First-principles data

At the HISS level, the (100) surface plane of Ba-Rh-Zn compound BaRh2Zn2 (I4/mmm, tetragonal) (film 4.5 angstroms in thickness) shows a work function Φ of 3.4 eV.
At the GGA-PBEsol level, the (100) surface plane of barium iridium arsenide BaIrAs2 (Cmcm, orthorhombic) (film 11.5 angstroms in thickness) shows a work function Φ of 3.4 eV.
According to r2SCAN meta-GGA, the (010) surface plane of tantalum selenide Ta2Se3 (P2_1/m, monoclinic) (film 6.7 angstroms in thickness) has a work function Φ of 4.8 eV.
At the WC level, a (001)-oriented slab of V-Cu-Al compound VCuAl (around 8 Å in thickness) shows a work function Φ of 4.6 eV.
At the HSE06 hybrid DFT level, the (101) surface plane of niobium boride Nb3B2 (P4/mbm, tetragonal) (film 8.7 angstroms in thickness) shows a work function Φ of 3.7 eV. Experimentally, Nb3B2 (P4/mbm) has a work function of 3.37 eV (298 K).
According to r2SCAN meta-GGA, the (100) surface of YbAg2Si2 (I4/mmm) (4.1 Å film) has a work function Φ of 4.0 eV.
According to optPBE-vdW, the (10-10) surface of Zr3O (R-3c) (6.5 Å film) has a work function Φ of 3.3 eV.
At the r2SCAN meta-GGA level, the (110) surface of ScPt2In (P4/mmm) (7.3 Å film) shows a work function Φ of 4.3 eV.
According to DFT-LDA, the (110) surface plane of V-Mn-Al compound VMnAl2 (F-43m, cubic) (film 8.3 angstroms in thickness) (remark: doubtful) has a work function Φ of 4.6 eV.
According to optB86b-vdW, the (110) surface plane of Pt-Pd-Zn compound PtPdZn4 (C2/m, monoclinic) (film 13.4 angstroms in thickness) has a work function Φ of 4.5 eV.
At the r2SCAN+D3(BJ) level, a neutral Cu vacancy in a sheet of Cu2MoCl6 (36-atom cell) (remark: doubtful) shows a work function Φ of 6.2 eV.
At the mBEEF level, the (10-10) surface plane of Nb-W-Mo compound Nb2W3Mo4 (P-3m1, trigonal) (film 7.7 angstroms in thickness) shows a work function Φ of 4.0 eV.
According to DFT-LDA, a sheet of MnCoS2 (P-4m2) (3 layers) has a work function Φ of 5.1 eV.
According to HLE17, the (010) surface plane of manganese palladium telluride MnPdTe4 (C2/m, monoclinic) (film 4.0 angstroms in thickness) (remark: doubtful) has a work function Φ of 5.5 eV.
According to GGA-PBEsol, a (110)-oriented slab of potassium sodium phosphide KNa2P (about 8 Å thick, orientation given in the ordered crystal's axes, with silver in place of the outermost sodium) has a work function Φ of 3.4 eV.
According to rev-vdW-DF2, a (0001)-oriented slab of Hf-Ta-Nb compound HfTa2Nb2 (about 10 Å thick, orientation given in the ordered crystal's axes, with vanadium in place of the outermost tantalum) has a work function Φ of 4.3 eV.
According to rev-vdW-DF2, the (010) surface plane of lanthanum arsenide LaAs2 (P2_1/c, monoclinic) (film 13.7 angstroms in thickness) (remark: doubtful) has a work function Φ of 3.5 eV.
According to HSE06 hybrid DFT, the (111) surface of Mg6In2N (Fm-3m) (5.1 Å film) (remark: doubtful) has a work function Φ of 3.9 eV.
At the vdW-DF-C09 level, the (110) surface of LiBi (P4/mmm) (7.1 Å film) (remark: doubtful) shows a work function Φ of 4.1 eV.
At the SG4 level, the (10-10) surface of MgIn2 (P-62m) (9.7 Å film) shows a work function Φ of 3.6 eV.
At the HSE06 hybrid DFT level, the (010) surface plane of Y-Co-Ag compound Y4CoAg (C2/c, monoclinic) (film 12.1 angstroms in thickness) shows a work function Φ of 3.2 eV.
According to HSE06 hybrid DFT, a (111) film of TiAl3 (about 11 Å thick) has a work function Φ of 4.4 eV.
According to v2-sregTM, the (101) surface plane of Ta-Nb compound Ta5Nb2 (I4/mmm, tetragonal) (film 9.7 angstroms in thickness) has a work function Φ of 3.8 eV.
At the r2SCAN meta-GGA level, the (100) surface plane of tantalum ruthenium oxide TaRuO4 (I4_1md, tetragonal) (film 10.2 angstroms in thickness) shows a work function Φ of 5.3 eV.
According to r2SCAN meta-GGA, Hf2Ti3CN4(110) (I4mm, tetragonal) (film 8.7 angstroms in thickness) has a work function Φ of 2.6 eV.
According to GGA-PBEsol, a (100)-oriented slab of iron oxide Fe2O3 (approximately 10 Å thick, with Al on the outermost Fe sites) has a work function Φ of 4.4 eV.
At the BEEF-vdW level, a chlorine-for-selenium substitution (ClSe) in a sheet of tantalum selenide TaSe2 (1 in every 24 substituted) shows a work function Φ of 5.6 eV.
According to HISS+SOC, a two-dimensional crystal of HfZrS2Te2 (P2/m, monoclinic) (N = 2 layers) has a work function Φ of 5.2 eV.
According to HSE06+D3(BJ), a two-dimensional crystal of MoReS3Te (Pmn2_1, orthorhombic) (N = 2 layers) (remark: doubtful) has a work function Φ of 4.4 eV.
According to DFT-LDA, Ti4AlC2S(11-20) (P-6m2, hexagonal) (film 4.7 angstroms in thickness) has a work function Φ of 4.1 eV.
According to HSE06 hybrid DFT, Hf2CN(100) (P4/nmm, tetragonal) (film 8.0 angstroms in thickness) has a work function Φ of 2.9 eV.
At the GGA-PBEsol level, the (100) surface plane of zirconium molybdenum silicide ZrMoSi (Pnma, orthorhombic) (film 6.9 angstroms in thickness) shows a work function Φ of 3.1 eV.